First-principles data

When ScInO3 (space group R32) (+1% uniaxial strain along [1-100], other dimensions held) is calculated with DFT (PBEsol), the mean NN distance is 2.098 Å, the shortest center-to-vertex distance in the Sc coordination polyhedron is 2.070 Å and the longest Sc–neighbour distance in the first coordination sphere is 2.194 Å.
When MgZnSiO4 (space group I212121) (+4.5% shear strain between [010] and [100]) is calculated with DFT (PBEsol), the mean NN distance is 1.736 Å, the shortest center-to-vertex distance in the Mg coordination polyhedron is 1.957 Å and the longest Mg–neighbour distance in the first coordination sphere is 1.985 Å.